Within r2SCAN+rVV10//rev-vdW-DF2, the surface reaction SiCl₃N(C(CH₃)(NCH(CH₃)₂))(CH(CH₃)₂)(ads) → SiCl₂N(C(CH₃)(NCH(CH₃)₂))(CH(CH₃)₂)(ads) + Cl(ads) on NiSi₂(111) (Si termination) (remark: not checked against measurements; a lower, chelated state may have been missed) is found to have a reaction energy for separately adsorbed reactants and products of -1.28 eV.

Within rev-vdW-DF2//r2SCAN+rVV10, the reaction In (adatom) + Al (top layer) → In (top layer) + Al (adatom) (an adatom's exchange into the top layer) on clean AlAs(110) (1.36 nm² cell) (remark: not checked against measurements) is found to have a net energy change on reaction, ΔE of 1.06 eV and a ΔE_r to the product at the lowest-energy site found of 1.04 eV.

the formation of Mo(NH₂)F₄* and HF* from Mo(NH₂)F₅* and H* on the (001) facet of β-Mo₂N terminated by both molybdenum and nitrogen was studied in RPBE//rev-vdW-DF2 (remark: this method puts whole depositions too far uphill), where its reaction energy for separately adsorbed reactants and products equals -0.77 eV.

Within HSE06-D3(BJ)//r2SCAN+rVV10, the reaction MoO2Cl2 → MoO2Cl* + Cl* at a full inhibitor layer of acetylacetone (enol) (bound by Hacac + OH* → C5H7O2* + H2O; 3.3 per nm²) on amorphous HfO2 with 6.7 OH per nm² (1.19 nm² cell) (remark: not checked against measurements; a surface atom is drawn up, over an unknown barrier; one patch of a glass that a learned potential made) is found to have an energy change of reaction from isolated reactants to adsorbed products of -0.53 eV.

The reaction O-[C3H9Si]* + TaCl5 → O-TaCl4* + [C3H9Si]Cl at a full inhibitor layer of (dimethylamino)trimethylsilane (bound by SiMe3(NMe2) + H* → SiC3H9* + C2H7N; 2.8 per nm²) on amorphous SiO₂ film surface with an areal OH density of 4.1/nm² (1.45 nm² periodic slab model) was studied in rev-vdW-DF2//r2SCAN+rVV10 (remark: not checked against measurements; one patch of a glass that a learned potential made; the slab has a lower form), where its energy change of reaction from isolated reactants to adsorbed products equals 0.07 eV and its energy of the separated products relative to the separated reactants equals -0.42 eV.

SiHN(CH₃)₂* → SiN(CH₃)₂* + H* on the Si-terminated NbSi₂(10-12) surface was studied in optB88-vdW//rev-vdW-DF2 (remark: not checked against measurements), where its reaction energy for separately adsorbed reactants and products equals -0.23 eV.

Within r2SCAN+rVV10, the reaction SiH2* → SiH* + H* (decomposition of an adsorbed fragment; the group's H moves to a surface Si atom that is bonded to its site) bridging neighbouring atoms of two dimers in one row (Si and Si) on otherwise clean Si(001)-2×1, strained by −1.5% in its plane (2.29 nm² cell) (remark: not checked against measurements) is found to have a ΔE_r to the product at the lowest-energy site found of -0.39 eV.

SiCl₂CH₃(a) → CH₃(a) + SiCl₂(a) at the Si-terminated Mo₃Si(110) surface was studied in rev-vdW-DF2 (remark: not checked against measurements), where its reaction energy for separately adsorbed reactants and products equals 0.27 eV.

Within optB88-vdW//rev-vdW-DF2, the splitting of Ru(acac)2 adsorbed on Ru(10-15) into surface-bound Ru(CH₃C(O)CHC(CH₂)O)(acac) and one H adatom (acac: acetylacetonate) (remark: this method puts whole depositions too far uphill) is found to have a reaction energy for separately adsorbed reactants and products of -0.63 eV.

the surface reaction CNH_ads → CN_ads + H_ads on single-crystal Rh(111) was studied in r2SCAN+rVV10//rev-vdW-DF2 (remark: not checked against measurements; the slab's lower magnetic state isn't used), where its reaction energy for separately adsorbed reactants and products equals 0.03 eV.

Within r2SCAN+rVV10//rev-vdW-DF2, the reaction MoI4* → MoI3* + I* on Si-terminated tetragonal MoSi2(112) (remark: this method puts whole depositions too far uphill) is found to have a reaction energy for separately adsorbed reactants and products of -1.95 eV.

Within r2SCAN on r2SCAN+rVV10 geometries, the reaction Zn-O + HF → Zn-F + H-O of one molecule with one Zn-O bond in vitreous InGaZnO₄ (lowest among the bonds of this kind examined) (remark: the same calculation in r2SCAN+rVV10 missed its lab check on reaction energies; a learned potential made the glass; the search is unsure in glasses with a metal; includes a lasting rearrangement of the glass) is found to have a reaction energy relative to the gas-phase molecule and the pristine glass (negative = exothermic) of -1.18 eV.

Within rev-vdW-DF2, the reaction C2H4* → CH2CH* + H* on Si-terminated Mo5Si3(110) (remark: not checked against measurements) is found to have a reaction energy for separately adsorbed reactants and products of 0.18 eV.

the reaction IrCl3* + AlH2* → AlH2Cl* + IrCl2* on Ir(111) was studied in optB88-vdW//rev-vdW-DF2 (remark: this method puts whole depositions too far uphill; a bond is so stretched that an adsorbate may be little more than its pieces), where its reaction energy for separately adsorbed reactants and products equals -1.34 eV.

the reaction CCCH₂CH(O)O* + O* → CCCHCH(O)O* + OH* on the W(110) surface was studied in rev-vdW-DF2 (remark: not checked against measurements), where its reaction energy for separately adsorbed reactants and products equals 1.43 eV.

the reaction O2* → 2 O* on Ru/Si-terminated CsCl-type RuSi(110) precovered with 13.4 O per nm² (periodic surface cell of 0.97 square nanometres) was studied in RPBE//rev-vdW-DF2 (remark: not checked against measurements; the surface itself rearranges; the layer rearranges into a higher form than its reference, and a lower one may exist; an adsorbed state may be short-lived; it may split as it lands; the layer rearranges into a lower form than its reference; the layer has a lower arrangement that the search missed; may include a further rebuilding of the surface), where its reaction energy for separately adsorbed reactants and products equals -2.84 eV.